Simulation summary

layered perovskite MoSr<sub>2</sub>O<sub>4</sub> in I4/mmm, No. 139, +1% uniaxial strain along [001]
functional: CHGNet 0.3.0 (machine-learned potential)
strain energy E<sub>s</sub>: 0.535 meV atom⁻¹
σ (uniaxial, tension positive): 1.172 GPa

BaSi7P10 in P1, +1.6% biaxial strain in the (001) plane
functional: DFT-r2SCAN
strain energy E<sub>s</sub>: 4.533 meV atom⁻¹
average in-plane stress (tensile positive): 2.201 GPa

In5Br4I in C2/m, +2.4% shear strain between [001] and [010]
functional: DFT-r2SCAN
strain energy E<sub>s</sub>: 0.759 meV atom⁻¹
τ: 0.271 GPa

trigonal Ga<sub>4</sub>NP<sub>3</sub> in P3m1, No. 156, -1% uniaxial strain along [1-100]
functional: DFT (LDA)
strain energy E<sub>s</sub>: 0.717 meV atom⁻¹
σ (uniaxial, tension positive): -1.337 GPa

W5Mo in C2/m, +1.2% biaxial strain in the (100) plane
functional: PET-OMat-S (machine-learned potential)
strain energy E<sub>s</sub>: 7.395 meV atom⁻¹
average in-plane stress (tensile positive): 6.063 GPa

rhombohedral Zn<sub>3</sub>Hg<sub>4</sub>Se<sub>2</sub>Te<sub>5</sub> in R3m, No. 160, +1.5% shear strain between [1-100] and [0001]
functional: BEEF-vdW
strain energy E<sub>s</sub>: 0.288 meV atom⁻¹
τ: 0.191 GPa

orthorhombic Hf<sub>3</sub>GeO in Cmcm, No. 63, -1.2% uniaxial strain along [100]
functional: DFT-PBEsol
strain energy E<sub>s</sub>: 1.244 meV atom⁻¹
σ (uniaxial, tension positive): -1.957 GPa

tetragonal Ba<sub>6</sub>SiGeO<sub>2</sub> in I-42m, No. 121, +3% uniaxial strain along [110], other dimensions held
functional: PET-OMat-S (machine-learned potential)
strain energy E<sub>s</sub>: 4.948 meV atom⁻¹
σ (uniaxial, tension positive): 1.587 GPa